According to r2SCAN, the (112) surface of Pt5AgP in P4/mmm has a γ_surf of 1.40 J m-2.

At the r2SCAN level, Pt5SnP(0 0 1) surface in P4/mmm shows a γ_surf of 0.97 J m-2.

According to r2SCAN+rVV10, Cs5C8(0001) surface in R-3m has a γ_surf of 0.12 J m-2.

According to r2SCAN, IrBe(1 1 0) surface in Pm-3m has a γ_surf of 2.74 J m-2.

According to r2SCAN+D4, the (11-23) surface of Cu2HfBr6 in R-3 has a γ_surf of 0.13 J m-2.

At the PBE level, ScZr2Te6(0001) surface in P-31m shows a γ_surf of 0.03 J m-2.

According to r2SCAN, the (101) surface of BaNiGe in Pnma (no spin) has a γ_surf of 0.52 J m-2.

At the r2SCAN+rVV10 level, the (001) surface of marcasite-type RuSb2 in Pnnm shows a γ_surf of 1.55 J m-2.

According to r2SCAN, the (101) surface of ZrGa3 in I4/mmm has a γ_surf of 1.29 J m-2.

At the r2SCAN level, CaPdAs(1 0 1) surface in Pnma shows a γ_surf of 0.75 J m-2.

At the optB86b-vdW level, Cu2GeI4(1 0 0) surface in C2/m shows a γ_surf of 0.25 J m-2.

At the r2SCAN+rVV10 level, Y8N7(1 0 0) surface in Fm-3m shows a γ_surf of 1.27 J m-2.

At the r2SCAN+rVV10 level, Ra3BiBO3(0 0 1) surface in Pmn2_1 shows a γ_surf of 0.54 J m-2.

According to r2SCAN, the (11-20) surface of HfBe2 in P6/mmm (remark: perhaps lowered by a distortion) has a γ_surf of 2.54 J m-2.

According to r2SCAN, NaCaPd2P2(1 1 1) surface in Pmc2_1 has a γ_surf of 0.94 J m-2.

At the r2SCAN+rVV10 level, the (011) surface of BaPbTi2O6 in Amm2 (remark: may be polar) shows a γ_surf of 1.54 J m-2.

At the r2SCAN level, LiPr2Ni2(2 0 1) surface in P4/mbm (NSP calculation) shows a γ_surf of 0.91 J m-2.

At the PBE level, the (01-11) surface of La4Cu2S3 in P-3m1 shows a γ_surf of 0.87 J m-2.

At the r2SCAN level, the (001) surface of Ca3Cu2Si2 in Imm2 shows a γ_surf of 0.54 J m-2.

At the r2SCAN level, Ag3Te2(1 0 3) surface in P4/nmm shows a γ_surf of 0.23 J m-2.

According to r2SCAN+rVV10, the (111) surface of B20 RuGe in P213 (remark: may be polar) has a γ_surf of 2.28 J m-2.

According to r2SCAN, ordered Rb0.5Na0.5Pd2P2(2 0 1) surface in Pmc2_1 (remark: perhaps lowered by a distortion) has a γ_surf of 0.44 J m-2.

At the r2SCAN+rVV10 level, the (110) surface of Li2PdBi in F-43m shows a γ_surf of 0.80 J m-2.

According to PBE, the (10-10) surface of LuMgIn in P-62m has a γ_surf of 1.05 J m-2.

According to r2SCAN, WBe12(2 1 0) surface in I4/mmm has a γ_surf of 2.57 J m-2.

According to r2SCAN+rVV10, Ca2Tl3Bi3(1 0 0) surface in Pmmm has a γ_surf of 0.56 J m-2.

At the r2SCAN level, CrIr(0 1 1) surface in Pmma (NSP calculation) shows a γ_surf of 2.97 J m-2.

At the r2SCAN+rVV10 level, the (111) surface of MgPd2Tl in Fm-3m shows a γ_surf of 1.34 J m-2.

At the r2SCAN level, the (100) surface of CaIrSi3 in I4mm shows a γ_surf of 1.16 J m-2.

According to r2SCAN, DyScS3(0 0 1) surface in Pnma has a γ_surf of 0.87 J m-2.

According to r2SCAN, YMgSi(0 0 1) surface in I4/mmm has a γ_surf of 0.98 J m-2.

According to PBE, a (10-12)-oriented surface of ruthenium monoboride (RuB) in P6_3/mmc has a γ_surf of 2.07 J m-2.